First-principles data

LAK gives a selenium atom occupying a nitrogen lattice site (next to 2 In and 4 Sc) in ordered Sc0.5In0.5N (space group P4/mmm, #123) (1 out of 16) (remark: doubtful: it includes the strain energy of another functional's geometry) a substitutional energy of 3.00 eV.
PET-MAD-S 1.6 (machine-learned potential) gives a cadmium atom occupying an indium lattice site in Sc6In2CN (space group Fm-3m, #225) (1 out of 8) a substitutional energy of 0.84 eV.
r²SCAN+rVV10 predicts that a phosphorus atom occupying a sulfur lattice site (site 3 of 4) in ZrTiSe2S2 (space group P3m1, #156) (1 out of 12) (remark: doubtful: it includes the strain energy of another functional's geometry) has a substitutional energy of 2.85 eV.
MACE-MPA-0+D3(BJ) (machine-learned potential) gives a chlorine atom occupying an oxygen lattice site (site 1 of 8) in Hf2ZrTiO8 (space group Pm, #6) (1 out of 16) a substitutional energy of 2.76 eV.
PET-OMAD-S (machine-learned potential) gives In substituting for Cu in BaLaCuBO5 (space group P4bm) (1 in 4) a substitutional energy of -1.24 eV.
PET-OMat-S (machine-learned potential) gives a germanium atom occupying a gallium lattice site (6-fold site) in Mg2Ga3AlO8 (space group Imm2, #44) (1 out of 6) a substitutional energy of 2.23 eV.
PET-OMat-S (machine-learned potential) gives an indium atom occupying a silicon lattice site (site 1 of 2) in HfSnSi2O8 (space group I-4m2, #119) (1 out of 6) a substitutional energy of 7.05 eV.
PET-MAD-S 1.6 (machine-learned potential) gives a phosphorus atom occupying a carbon lattice site in Ti3AlC (space group R-3m, #166) (1 out of 7) a substitutional energy of 1.28 eV.
MACE-MPA-0 (machine-learned potential) gives Zn substituting for Al (next to 8 Al and 4 Ga) in GaAl (space group Pm) (1 in 16) (remark: doubtful: it relaxed to a cell whose proportions differ from the given one's by over 8%) a substitutional energy of 0.06 eV.
PET-OMAD-S (machine-learned potential) gives an antimony atom occupying a sulfur lattice site in zinc-blende ZnS (1 out of 16) a substitutional energy of 3.10 eV.
PW91 predicts that a mercury atom occupying a gallium lattice site in ordered Ga0.5Al1.5O3 (space group R3, #146) (1 out of 4) (remark: doubtful: it includes the strain energy of another functional's geometry) has a substitutional energy of 6.40 eV.
PBE predicts that a zinc atom occupying a lithium lattice site in LiRhO2 (space group I41/amd, #141) (1 out of 8) has a substitutional energy of 2.95 eV.
PBEsol predicts that a cadmium atom occupying a gold lattice site (site 3 of 3) in Cu4InAu3Sn4 (space group P4mm, #99) (1 out of 6) (remark: doubtful: it includes the strain energy of another functional's geometry) has a substitutional energy of 0.40 eV.
PBEsol predicts that a tin atom occupying a gallium lattice site in In2GaAlAs4 (space group Pmm2, #25) (1 out of 4) (remark: doubtful: it includes the strain energy of another functional's geometry) has a substitutional energy of 1.07 eV.
WC gives a silver atom occupying a palladium lattice site in PdPb2 (space group I4/mcm, #140) (1 out of 8) (remark: doubtful: it includes the strain energy of another functional's geometry) a substitutional energy of 0.64 eV.
PBEsol predicts that a nickel atom occupying a zinc lattice site in ordered Mg0.5Zn0.5O (space group P3m1, #156) (1 out of 9) has a substitutional energy of 2.56 eV.
SevenNet-l3i5 (machine-learned potential) predicts that an indium atom occupying a cadmium lattice site in Li2CdPb (space group Fm-3m, #225) (1 out of 8) has a substitutional energy of -0.02 eV.
LDA gives B substituting for C in 3C-SiC (space group F-43m) (1 in 16) (remark: doubtful: it includes the strain energy of another functional's geometry) a substitutional energy of 2.28 eV.
PBEsol gives a sulfur atom occupying an antimony lattice site in MgAgSb (space group F-43m, #216) (1 out of 8) a substitutional energy of 0.30 eV.
PBEsol predicts that Mo substituting for Ta in Au3TaS2Te2 (space group Cmm2) (under -0.8% of biaxial strain in the (010) plane (on the ordered crystal's own axes), 1 in 4) (remark: doubtful: it includes the strain energy of another functional's geometry) has a substitutional energy of 1.99 eV.
PBEsol gives Ga substituting for Al (site 3 of 4) in TiMoAl4 (space group Amm2) (1 in 24) a substitutional energy of 0.00 eV.
PBE predicts that a magnesium atom occupying a bismuth lattice site in a sheet of BiSbSeTe2 (1 out of 4) (remark: doubtful) has a substitutional energy of -0.55 eV.
PET-MAD-S 1.6 (machine-learned potential) gives a niobium atom occupying a zirconium lattice site in C15 ZrZn2 (1 out of 8) a substitutional energy of 0.46 eV.
SCAN gives substitutional antimony (site 1 of 2) in 4H-Ge (1 out of 32) (remark: doubtful) a substitutional energy of 0.70 eV.
PBEsol gives a silicon atom occupying a gallium lattice site in ordered Ga0.5Al0.5N (space group Pmc21, #26) (1 out of 8) a substitutional energy of 0.71 eV.
PBE gives a fluorine atom occupying an oxygen lattice site in β-PbO2 (1 out of 16) a substitutional energy of -2.33 eV.
PBE gives a lead atom occupying a molybdenum lattice site (next to 4 Mo and 4 W) in WMo2 (space group C2/m, #12) (1 out of 24) (remark: doubtful: it includes the strain energy of another functional's geometry) a substitutional energy of 3.14 eV.
MACE-MPA-0 (machine-learned potential) gives a bismuth atom occupying a hafnium lattice site (next to 3 C and 3 N) in Hf2ZrCN2 (space group P3m1, #156) (1 out of 8) a substitutional energy of 6.73 eV.
PET-OMat-S (machine-learned potential) predicts that a niobium atom occupying a tin lattice site (site 1 of 2) in LiSbSn2O6 (space group R3, #146) (1 out of 6) has a substitutional energy of -2.44 eV.
PET-OMAD-S+D3(BJ) (machine-learned potential) gives an aluminum atom occupying a tin lattice site (next to 6 S) in Sn3S4Se2 (space group P-3m1, #164) (1 out of 12) a substitutional energy of -0.69 eV.
SevenNet-0 (machine-learned potential) gives a nitrogen atom occupying an oxygen lattice site in cuprite (Cu2O) (1 out of 8) a substitutional energy of 2.32 eV.
PBEsol gives Ga substituting for Si in β-tin Si (space group I41/amd) (1 in 32) a substitutional energy of 0.20 eV.